Calculated properties

crystal, symmetry, system, method, remark, result
RuIr2, "P-3m1, No. 164", -, PBEsol, -, electronic density of states near the Fermi level (within about 0.2 eV) 0.922 states/eV per atom; average Fermi velocity 6.300 10⁵ m/s
SnGe, "P-6m2, No. 187", "(0001) facet, 14.1 Å thick hydrogen-passivated film", LDA, -, electronic density of states near the Fermi level (within about 0.2 eV) 0.021 states/eV per atom
In6Al, "C2/m, No. 12", "(100) facet, 11.7 Å thick", PBE, doubtful, electronic density of states near the Fermi level (within about 0.2 eV) 0.502 states/eV per atom
Mg2PtAg, "P4/mmm, No. 123", "(110) facet, 8.8 Å thick", PBEsol, doubtful, electronic density of states near the Fermi level (within about 0.2 eV) 0.305 states/eV per atom
AlCu3, -, "thin film exposing the (111) face, approximately 8 Å thick, with In on the outermost Al sites", revPBE, doubtful, electronic density of states near the Fermi level (within about 0.2 eV) 0.393 states/eV per atom
ZrTi3N4, "R-3m, No. 166", "(11-20) facet, 4.6 Å thick", PBE, -, electronic density of states near the Fermi level (within about 0.2 eV) 0.527 states/eV per atom
Pt, Fm-3m, "(001) surface, 5.9 Å film", r2SCAN+SOC, -, electronic density of states near the Fermi level (within about 0.2 eV) 1.661 states/eV per atom
LaCo2B2, I4/mmm, "(100) surface, 3.6 Å film", r²SCAN, -, electronic density of states near the Fermi level (within about 0.2 eV) 0.438 states/eV per atom